DFT results

Mo3Ir2Cu3 (Amm2) was studied in r2SCAN-L, where its density of states N(E) averaged over approximately E$_F$ ± 0.2 eV equals 1.007 states/eV per atom.